Simulation summary

Calculations on an AbC-AbC-stacked parallel SnSe₂ bilayer (anion positions in capital letters, lowest atomic plane first) with optB86b-vdW (remark: not checked against measurements; sensitive to the choice of valence shells) yield a perpendicular distance between facing atomic planes of neighbouring layers of 2.906 Å.
With HSE06 on r2SCAN geometries, we obtain for an In atom (bonded to 5 O; 2.99 Å from the defect) at an O vacancy (charge +2; the missing O was bonded to 1 In, 1 Ga and 2 Zn; nearest metals Zn at 2.1 Å, Zn at 2.1 Å, In at 2.4 Å, Ga at 2.6 Å and In at 3.0 Å) in non-crystalline In–Ga–Zn oxide with [In]:[Ga]:[Zn] = 2:1:3 (remark: such values missed their lab check, which had only other elements; a learned potential made the glass; the sign means little, as η is near 1) a ¹¹⁵In nuclear quadrupole coupling constant (C_Q) of -148 MHz.
With r2SCAN+rVV10, we obtain for wurtzite GaN alloyed with Lu at 8.33% of the cation sites ((0001) film, equibiaxial strain 0%, one SQS realization (Ga₄₄Lu₄N₄₈), single polarization domain) a clamped-ion piezoelectric constant e33 of -0.86 C m⁻², a piezoelectric tensor component e33, internal-displacement contribution of 1.90 C m⁻² and a clamped-ion elastic modulus C33 of 431 GPa.
With r2SCAN on r2SCAN+rVV10 geometries, we obtain for a C atom (bonded to 3 F and C; one of 2 alike) of intact adsorbed hexafluoroacetylacetone (enol) on buckled-dimer Si₀.₅Ge₀.₅(100)p(2×2) surface without adsorbates (θ = 0.82 nm⁻²) (remark: one random arrangement of the alloy; less sure, as electrons probably drifted into a level that the hole pulls down) a net Bader charge of the core-ionized carbon atom, core-hole charge included of 0.85 e and a ΔN_Bader of the adsorbate (core-hole state minus ground state, overestimates charge transfer) of 0.25.
Calculations on Pt_3 supported on bare W₂N(001) with the tetragonal β-Mo₂N structure (adsorption only, no surface reaction) with RPBE (remark: the same calculation in r2SCAN+rVV10 missed its lab check; a much lower form may have been missed; rests on an intact structure that is metastable against reacting with the surface; the surface is metastable, as it has a lower form; the flat form isn't level) yield an energy of the heaped or upright form less the flat-lying form of 3.13 eV.
With r2SCAN-D4//ωB97X-D3(BJ), we obtain for the gas-phase dissociative electron attachment e⁻ + IrCp(CO)(PMe3) → Ir(CO)(PMe3) + Cp⁻ (remark: not checked against measurements) an Eth (thermochemical, 0 K) of 2.22 eV.
Calculations on a (001)-cut slab of θ-Al₂O₃ (C2/m) with 6 cationic layers and vacuum on both sides (indexed with a = 11.8 Å, b = 2.9 Å, c = 5.6 Å, (2×1) slab, each surface with 1 adsorbed NH₃ per 34 Å²) with one-shot HSE06 on r2SCAN+rVV10 orbitals and geometries (remark: not checked against measurements; sensitive to the arrangement of H) yield a shift in bulk-based ionization potential from the bare-slab value (averaged over both surfaces) of -1.13 eV.
With r2SCAN meta-GGA, we obtain for a single Hf self-diffusion hop by the vacancy mechanism in Hf₂Si (#140) (jump distance 2.91 Å, fractional displacement (-0.31, 0.31, 0)) (remark: not checked against measurements) a saddle-point energy relative to the initial state of 0.82 eV.